{"formula": "tetragonal ScPt5P", "sg": "#123", "xc": "r²SCAN", "formation energy [eV/atom]": -0.9}
{"formula": "hexagonal YAuO2", "sg": "#194", "case": "+0.5% equibiaxial strain in (0001)", "xc": "PBEsol", "energy relative to the unstrained cell [meV/atom]": 0.328, "mean in-plane stress, positive in tension [GPa]": 0.858}
{"formula": "hexagonal Ni7Ge", "sg": "#187", "xc": "rVV10", "density of states within about 0.2 eV of the Fermi level [states/eV per atom]": 1.605, "spin polarisation near the Fermi level [%]": -63.26, "largest spin moment on one atom [μB]": 0.600}
{"formula": "monoclinic C14H8S2", "sg": "#14", "case": "constrained to the C14H8Se2 lattice", "xc": "PBEsol+D3(BJ)", "remark": "doubtful", "mean electron effective mass [m_e]": 2.66}